First-principles data

monoclinic Ba2Sr4Ca5 [#12]
functional: r2SCAN
plasma frequency: 1.32 eV
rms Fermi velocity: 2.02 ×10⁵ m/s
resistivity times mean free path: 62.5 ×10⁻¹⁶ Ω m²
lowest plasma frequency: 1.03 eV
highest plasma frequency: 1.65 eV
resistivity times mean free path along best axis: 41.7 ×10⁻¹⁶ Ω m²

tetragonal Mo2FeGaN [#123]
functional: r2SCAN
plasma frequency: 4.50 eV
rms Fermi velocity: 4.54 ×10⁵ m/s
resistivity times mean free path: 11.7 ×10⁻¹⁶ Ω m²
lowest plasma frequency: 3.24 eV
highest plasma frequency: 5.01 eV
resistivity times mean free path along best axis: 9.64 ×10⁻¹⁶ Ω m²